Simulation summary

At the B3LYP-D4/C-PCM with no outer waters level, the [TiCl4(OH)(H2O)]²⁻ anion in water (octahedral, doublet) shows a shortest bond length from Ti to Cl of 2.448 Å, a longest bond length from Ti to Cl of 2.545 Å, a bond length from Ti to hydroxide of 1.896 Å and a bond length from Ti to water of 2.282 Å.